Calculated properties

r2SCAN+SOC gives Sc<sub>3</sub>NbCo<sub>8</sub> in R3m a magnetocrystalline anisotropy energy per unit volume of 0.012 MJ/m³ and an anisotropy energy E<sub>ani</sub> of 0.0015 meV per magnetic atom.
r2SCAN+SOC gives Sc2TaMn5B2 in P4/mbm an orbital moment μ<sub>L</sub> of Sc for spins parallel to the c axis of 0.001 μ_B and a local orbital moment on Sc for spin quantisation along the a axis of 0.002 μ_B.
r2SCAN+U predicts that EuCd(OH)2Cl2 in P3m1 has a Curie temperature of 6.6 K, a T<sub>MFA</sub> of 13 K, a Curie-Weiss temperature θ<sub>CW</sub> of 13 K, a magnon energy bandwidth of 1.4 meV, a spin wave stiffness D of 1.1 meV Å² and an exchange stiffness A of 0.02 pJ/m.
r2SCAN gives BaPt<sub>2</sub>Zn<sub>3</sub> in Cmcm a principal EFG component V<sub>zz</sub> at the Pt site of -26.0 ×10²¹ V/m² and a Pt quadrupolar asymmetry parameter η<sub>Q</sub> of 0.29.
r2SCAN gives SrFe<sub>2</sub>Si<sub>2</sub> in I4/mmm (remark: With all its spins parallel, the crystal lies 32 meV per spin above this order in r2SCAN, which is far less than in the model. So its spins don't follow the model, and none of these values can be relied on) a Curie-Weiss temperature θ<sub>CW</sub> of -1130 K.
r2SCAN predicts that La<sub>2</sub>IrZn<sub>3</sub> in Cm has a principal EFG component V<sub>zz</sub> at the Ir site of 27.3 ×10²¹ V/m², an Ir quadrupolar asymmetry parameter η<sub>Q</sub> of 0.73, an Ir quadrupolar coupling magnitude of 539 MHz and a highest-frequency Ir NQR line of 292 MHz.
r2SCAN+U+rVV10 gives NiRh2F11 in Iba2 a magnetization of 0.31 T.
r2SCAN gives Sr4Zn6F19 in I23 (at 300 K) a frequency at 50% cumulative lattice thermal conductivity for 100 nm grains of 47 cm^-1 and a frequency at 90% cumulative lattice thermal conductivity for 100 nm grains of 129 cm^-1.
r2SCAN predicts that gold-197 Mössbauer spectra of Ti<sub>3</sub>Nb<sub>3</sub>Au<sub>2</sub> in R32 has an electric quadrupole splitting at the gold nucleus of -0.13 mm/s, a principal EFG component V<sub>zz</sub> at the Au site of -1.23 ×10²¹ V/m² and an Au quadrupolar asymmetry parameter η<sub>Q</sub> of 0.00.
r2SCAN gives Pd7Al3 in C2/m a spectral width of the hyperbolic regime of 0.00 eV.
r2SCAN+rVV10 with HSE06 band edges gives I4mm BST50(100) [perovskite (110)] on top of Cc bismuth scandate (010) a band offset VBM(film) − VBM(substrate) of -0.25 eV and a band offset CBM(film) − CBM(substrate) of -0.46 eV.
r2SCAN+SOC predicts that MnPd5Zn2 in I4/mmm has a magnetocrystalline anisotropy energy per unit volume of -0.10 MJ/m³ and an anisotropy energy E<sub>ani</sub> of -0.074 meV per magnetic atom.
HSE06+SOC gives Sr<sub>2</sub>Bi<sub>3</sub> in Pnna an undoped a-axis Seebeck coefficient at 300 K of -28 μV/K and an intrinsic b-axis thermopower at 300 K of -6 μV/K.
r2SCAN predicts that Ti<sub>6</sub>ZnSn in P-6m2 has a Curie-Weiss temperature θ<sub>CW</sub> of -405 K.
r2SCAN+rVV10 predicts that CuZn(110)/α-cristobalite-structured silica(111) has an interfacial distance of 2.89 Å.
r2SCAN+SOC predicts that holes in La2ZnO4 in C2/m has a maximum S²σ/τ at 600 K of 19 ×10¹⁰ W/(m K² s) and a maximum S²σ/τ at 900 K of 20 ×10¹⁰ W/(m K² s).
r2SCAN+rVV10 gives C<sub>18</sub>H<sub>13</sub>AuFP in P-1 a principal EFG component V<sub>zz</sub> at the Au site of -82.0 ×10²¹ V/m², an Au quadrupolar asymmetry parameter η<sub>Q</sub> of 0.18, an Au quadrupolar coupling magnitude of 1085 MHz and a highest-frequency Au NQR line of 545 MHz.
r2SCAN+SOC predicts that ScMnFe2C in P4/mmm has an orbital moment μ<sub>L</sub> of Sc for spins parallel to the c axis of -0.007 μ_B, an orbital moment μ<sub>L</sub> of Mn for spins parallel to the c axis of 0.004 μ_B, an orbital moment μ<sub>L</sub> of Fe for spins parallel to the c axis of 0.048 μ_B, a local orbital moment on Sc for spin quantisation along the a axis of -0.008 μ_B, a local orbital moment on Mn for spin quantisation along the a axis of 0.010 μ_B and a local orbital moment on Fe for spin quantisation along the a axis of 0.050 μ_B.
r2SCAN gives BaAuInSn<sub>2</sub> in Imm2 an Au quadrupolar coupling magnitude of 37.4 MHz and a highest-frequency Au NQR line of 20.8 MHz.
r2SCAN predicts that PtCu<sub>2</sub>Au<sub>3</sub> in C2/m has a principal EFG component V<sub>zz</sub> at the Pt site of -5.93 ×10²¹ V/m² and a Pt quadrupolar asymmetry parameter η<sub>Q</sub> of 0.57.
r2SCAN with HSE06 band edges gives the point defect F<sub>O</sub> in epsilon-Ag<sub>2</sub>V<sub>4</sub>O<sub>11</sub> (4i site at (0.18, 0, 0.02)) (remark: further charges may be stable) a donor ionization energy (1+/0) of 0.15 eV.
r2SCAN with HSE06 band edges predicts that the point defect Mn<sub>Ni</sub> in AgNiSbS<sub>3</sub> in P2<sub>1</sub>2<sub>1</sub>2<sub>1</sub> (remark: further charges may be stable) has a (1+/0) CTL above the VBM of 1.57 eV and a donor ionization energy (1+/0) of 0.15 eV.
r2SCAN predicts that LiYb<sub>2</sub>Pt<sub>2</sub> in Immm has a principal EFG component V<sub>zz</sub> at the Pt site of -37.0 ×10²¹ V/m² and a Pt quadrupolar asymmetry parameter η<sub>Q</sub> of 0.06.
r2SCAN+rVV10 with HSE06 band edges predicts that Cmcm thallium iodide (010) on top of Pn-3m SiC<sub>2</sub>N<sub>4</sub>(111) (remark: this method missed its lab check) has a band offset CBM(film) − CBM(substrate) of -2.30 eV.
r2SCAN predicts that HfPt<sub>5</sub> in Cmmm has a principal EFG component V<sub>zz</sub> at the Hf site of 5.33 ×10²¹ V/m², a Hf quadrupolar asymmetry parameter η<sub>Q</sub> of 0.67, a Hf quadrupolar coupling magnitude of 434 MHz and a highest-frequency Hf NQR line of 88.6 MHz.
r2SCAN+SOC gives MnRhAs<sub>2</sub> in Pmn2<sub>1</sub> a local orbital moment on Mn for spin quantisation along the a axis of 0.015 μ_B and an orbital moment μ<sub>L</sub> of Mn for spins parallel to the c axis of 0.018 μ_B.
r2SCAN gives ZnPtF<sub>6</sub> in R-3 a polaron-renormalized hole effective mass of 16 m_e.
r2SCAN predicts that Ba<sub>2</sub>PtAu<sub>3</sub>Ge<sub>4</sub> in P-4m2 has a principal EFG component V<sub>zz</sub> at the Pt site of 9.51 ×10²¹ V/m² and a Pt quadrupolar asymmetry parameter η<sub>Q</sub> of 0.00.
r2SCAN gives Rb<sub>3</sub>Ag<sub>2</sub>FeF<sub>9</sub> in P-3m1 a Curie temperature of 172 K, a T<sub>MFA</sub> of 190 K, a Curie-Weiss temperature θ<sub>CW</sub> of 190 K and a magnon energy bandwidth of 29 meV.
r2SCAN predicts that Ir2B3 in P63/mmc has a T<sub>lum</sub> (film thickness 10 nm) of 24 %.
HSE06+SOC gives electrons in CsGa7 in R-3m a maximum S²σ/τ at 300 K of 17 ×10¹⁰ W/(m K² s), a maximum S²σ/τ at 600 K of 29 ×10¹⁰ W/(m K² s) and a maximum S²σ/τ at 900 K of 35 ×10¹⁰ W/(m K² s).
r2SCAN predicts that the 197Au Mössbauer spectrum of Ca2Au6Ge in Fm-3m has an electric quadrupole splitting at the gold nucleus of -1.55 mm/s, a principal EFG component V<sub>zz</sub> at the Au site of -14.6 ×10²¹ V/m² and an Au quadrupolar asymmetry parameter η<sub>Q</sub> of 0.00.